Calculated properties

ZrNiCuAl (space group P-3m1) by HISS → average DOS within approximately ±0.4 eV of the Fermi level 0.370 states/eV per atom
MgPt5Ga (space group P4/mmm), neutral Pt vacancy (12-fold site), 28-atom cell by HSE06 → average DOS within approximately ±0.4 eV of the Fermi level 0.445 states/eV per atom
LaPdAuSn2 (space group P-1), neutral Pd-on-Au antisite, 30-atom cell by r2SCAN → average DOS within approximately ±0.4 eV of the Fermi level 0.430 states/eV per atom
ordered In0.75Ga0.25Sb (space group C2), Sb_i (q = 0), calculated in a cell of 24 atoms by HSE06 (remark: doubtful: a label or description may not fit the structure that was computed) → average DOS within approximately ±0.4 eV of the Fermi level 0.367 states/eV per atom
Ti2CO (space group I41/amd), P_C, 1 of 8 replaced by HSE06 → average DOS within approximately ±0.4 eV of the Fermi level 0.275 states/eV per atom
D022 NbAl3, Be_Al (site 1 of 2), 6.67% Be doping by PBEsol → average DOS within approximately ±0.4 eV of the Fermi level 0.239 states/eV per atom
Ta4Pt2CoNiCu4Al4 (space group I-42m) by r2SCAN → average DOS within approximately ±0.4 eV of the Fermi level 0.378 states/eV per atom, Ta2PtNiCu2Al2–Ta2PtCoCu2Al2 mixing energy (P-4m2 endmembers as reference) -0.296 meV/atom
Ta4NbIr5 (space group P4/mmm), Ti substituting for Ta (site 2 of 2), 1 in 16 by SG4 → average DOS within approximately ±0.4 eV of the Fermi level 0.789 states/eV per atom
ZrRuRhGa (space group F-43m), Ti_Zr, 1 of 8 replaced by r2SCAN → average DOS within approximately ±0.4 eV of the Fermi level 0.146 states/eV per atom
Hf2MnPd9 (space group P4/mmm), neutral Mn-on-Hf antisite, 24-atom cell by LDA → average DOS within approximately ±0.4 eV of the Fermi level 0.693 states/eV per atom, spin polarisation near the Fermi level 17.28 %, cell spin magnetic moment 12.15 μB, maximum spin magnetic moment on a single atom 3.753 μB
Sr2Ca2Au (space group C2/m), V_Ca (q = 0) (site 2 of 2), calculated in a cell of 30 atoms by r²SCAN+SOC (remark: doubtful: a label or description may not fit the structure that was computed) → average DOS within approximately ±0.4 eV of the Fermi level 0.941 states/eV per atom
CaLaAgSi3 (space group Fmmm), Sb_Si (site 1 of 2), 1 of 12 replaced by r²SCAN+SOC → average DOS within approximately ±0.4 eV of the Fermi level 0.358 states/eV per atom
Cr2GaSe4 (space group Fd-3m), Se_i (q = 0), calculated in a cell of 28 atoms by LDA → average DOS within approximately ±0.4 eV of the Fermi level 0.320 states/eV per atom, spin polarisation near the Fermi level 15.39 %, cell spin magnetic moment 24.49 μB, maximum spin magnetic moment on a single atom 3.382 μB
Zr5Ag (space group P4/mmm) by optB86b-vdW → average DOS within approximately ±0.4 eV of the Fermi level 1.117 states/eV per atom
LaRh4Sn6 (space group I-42m) by r2SCAN → average DOS within approximately ±0.4 eV of the Fermi level 0.405 states/eV per atom
Ba2BiAs5 (space group Cm) by r2SCAN → average DOS within approximately ±0.4 eV of the Fermi level 0.112 states/eV per atom, BaAs3–BaBi3 mixing energy (C2/m endmembers as reference) 2.656 meV/atom
Ag3Ga2Al6 (space group R-3m), Ga_i (q = 0), calculated in a cell of 44 atoms by r2SCAN → average DOS within approximately ±0.4 eV of the Fermi level 0.324 states/eV per atom
TaNb5Co7 (space group R3m), Sn substituting for Nb (site 5 of 5), 20% Sn by HSE03 (remark: doubtful: the cell isn't fully relaxed) → average DOS within approximately ±0.4 eV of the Fermi level 0.630 states/eV per atom, spin polarisation near the Fermi level -5.84 %, cell spin magnetic moment 14.57 μB, maximum spin magnetic moment on a single atom 2.126 μB
Fe3Rh4Cu (space group P4/mmm), Cd_Cu, 1 of 4 replaced by r2SCAN → average DOS within approximately ±0.4 eV of the Fermi level 0.469 states/eV per atom, spin polarisation near the Fermi level -27.60 %, cell spin magnetic moment 54.16 μB, maximum spin magnetic moment on a single atom 3.471 μB
Ca3N (space group P63/mcm), neutral N vacancy, 24-atom cell by HSEsol → average DOS within approximately ±0.4 eV of the Fermi level 0.482 states/eV per atom
Mg2VO4 (space group Fd-3m), Ge substituting for Mg, 1 in 8 by HSE06 → average DOS within approximately ±0.4 eV of the Fermi level 0.000 states/eV per atom, cell spin magnetic moment 6 μB, maximum spin magnetic moment on a single atom 1.581 μB
ScIn (space group P4/mmm), V_In (q = 0), calculated in a cell of 32 atoms by HSE06 → average DOS within approximately ±0.4 eV of the Fermi level 0.678 states/eV per atom
Ca2Mg25Sc18Ru9 (space group Cm), near configuration by r²SCAN+D3(BJ)-ATM → average DOS within approximately ±0.4 eV of the Fermi level 0.430 states/eV per atom, binding energy Eb of the defect pair (negative for attraction) 0.171 eV
Ca2Rh3AlSi4 (space group P-4m2), Rh_Ca (q = 0), calculated in a cell of 30 atoms by vdW-DF3-opt1 → average DOS within approximately ±0.4 eV of the Fermi level 0.468 states/eV per atom